Simulation summary

[rVV10] Ga₂NCl (P6̄m2) (remark: doubtful: the gap is so narrow that the bands may be crossed or inverted): calculated direct gap E_g,dir = 0.415 eV